Simulation summary

A neutral H interstitial in Zr3In2Al (P4/mmm) (24-atom cell) was studied in AM05, where its density of states within about 0.4 eV of the Fermi level equals 0.672 states/eV per atom.
The (100) surface of LaPdAuGe2 (P4/nmm) (4.4 Å film) was studied in PBEsol, where its density of states within about 0.2 eV of the Fermi level equals 0.742 states/eV per atom.
Within r2SCAN, the neutral V_Sc defect (7-fold site) in CsSc₃Cu₂Te₆ (C2/m) (periodic cell with 36 atoms) is found to have a mean outward shift of the defect site's first shell of neighbours of -0.028 Å and a largest shift of a host atom of 0.193 Å.
Within PBEsol, the neutral Sn_Cu defect in CoCuSn₂ (P6̄m2) (32 atoms per supercell, pure elements as reference) is found to have a defect formation energy of 0.91 eV.
The Cu_Cd defect (site 2 of 2) in ordered Cd₀.₄Zn₀.₆Te (Cm) (1 out of 6) was studied in PET-OMat-S (machine-learned potential), where its substitution energy equals 0.83 eV.
The (112̄0) facet of Mg₃Pd (P6₃/mmc) (6.9 Å thick layer) was studied in LDA, where its calculated band gap equals 0.00 eV.
Within r2SCAN, Rb₂KCoH₆ (Fm3̄m) is found to have a mean electron mass of 0.82 m_e.
The neutral V_Se defect in Zn₇S₅Se₂ (Imm2) (28 atoms per supercell, pure elements as reference) was studied in r2SCAN, where its defect formation energy equals 3.96 eV.
The neutral Hᵢ defect in ordered AgSn₀.₅Ge₀.₅Br₃ (R3) (40 atoms per supercell, pure elements as reference) was studied in BLYP, where its defect formation energy equals 1.34 eV.
A neutral Fe vacancy (site 1 of 4) in WMo3Fe8 (P3m1) (36-atom cell) was studied in PBEsol (remark: doubtful), where its density of states within about 0.4 eV of the Fermi level equals 1.218 states/eV per atom, its spin polarisation near the Fermi level equals 10.44 % and its largest spin moment on one atom equals 1.515 μB.
Within r2SCAN, the (010) facet of Y₂BiSbO₈ (Cmmm) (7.2 Å thick layer) is found to have a surface energy of 0.65 J/m2.
Ga substituting for Ge (site 2 of 3) in Ca2Cu3AlGe4 (P-4m2) (25% Ga) was studied in r2SCAN, where its density of states within about 0.4 eV of the Fermi level equals 0.282 states/eV per atom.
Within r2SCAN, ordered InGaS₁.₅Se₁.₅ (R3) is found to have a calculated gap between filled and empty levels of 0.000 eV.
The (010) surface of Pb6S5Te (C2/m) (12.8 Å film) was studied in sX-LDA, where its ionization energy equals 4.87 eV.
Within HSE06, the (110) surface of Rh2CoAl (Fm-3m) (4.2 Å film) is found to have a calculated band gap of 0.00 eV.
Within r2SCAN, the (010) facet of Ru₃Ga₂Al (Cmmm) (19.0 Å thick layer) is found to have a mean distance to the nearest neighbour of 2.574 Å, a distance between the film's outermost nuclei of 16.96 Å and a shortest distance between two atoms of 2.555 Å.
Within PBEsol, Al3As2Sb (P63mc) is found to have a lowest optical phonon at the zone centre (negative if imaginary) of 34.68 cm⁻¹.
LaPtSbO₆ (P312) was studied in HSE06, where its volume equals 13.8 Å³/atom.
Within HSE06, Mg₅In (R32) is found to have a density of states within about 0.2 eV of the Fermi level of 0.381 states/eV per atom.
Within HSE06, the (112̄0) facet of ordered Hf₀.₅Zr₀.₅Sb₀.₅As₀.₅ (P3̄m1) (9.7 Å thick layer) is found to have a work function of 3.98 eV.
The (001) facet of KZrF₅ (Immm) (9.1 Å thick layer) was studied in r2SCAN-L, where its electron affinity equals 3.20 eV.
Within PET-OMAD-S (machine-learned potential), CdAlAsSe (R3m) is found to have a volume of 25.1 Å³/atom.
Ag substituting for Mn (next to 3 Br and 3 Cl) in Mn2Cl2BrI (Cm) (1 in 8) was studied in Hartree-Fock, where its net spin moment of the cell equals 4 μB and its largest spin moment on one atom equals 4.772 μB.
The Pt_Pd defect in Sr₂PdSn₃ (Fmmm) (1 out of 4) was studied in N12 (remark: doubtful: it includes the strain energy of another functional's geometry), where its substitution energy equals -0.07 eV.
The neutral Ru_Ge defect in LaNiRuGe₂ (I4̄m2) (periodic cell with 25 atoms) was studied in r2SCAN, where its mean outward shift of the defect site's first shell of neighbours equals -0.030 Å and its largest shift of a host atom equals 0.087 Å.
Within PBEsol+U, the neutral Oᵢ defect in WCr₃ (Fm3̄m) (periodic cell with 32 atoms) (remark: doubtful) is found to have a density of states within about 0.4 eV of the Fermi level of 0.688 states/eV per atom.
The (11-20) surface of ZrTiPt2Si2 (R3m) (6.3 Å film) was studied in r2SCAN+SOC, where its work function equals 4.02 eV.
Within vdW-DF2, Cr₂Pd₃Pt₅ (Pm) (remark: not the ground state) is found to have a density of states within about 0.4 eV of the Fermi level of 1.252 states/eV per atom, a spin polarisation near the Fermi level of 35.56 % and a largest spin moment on one atom of 2.939 μB.
The (100) facet of Pd₂CuIn (I4/mmm) (8.1 Å thick layer) was studied in HSE06, where its work function equals 4.32 eV.
Zr₃NbCu₂ (P4/mmm) was studied in r2SCAN (remark: doubtful: the k-mesh, or the interpolation on it, may be too coarse), where its density of states within about 0.4 eV of the Fermi level equals 1.129 states/eV per atom.
The Mg_Ni defect in PdNiGe (P4/nmm) (1 out of 8) was studied in PBEsol, where its substitution energy equals 1.56 eV.
Within HSE06, the (110) facet of SrHN (I4mm) (15.9 Å thick layer) is found to have a calculated smallest direct gap of 1.902 eV.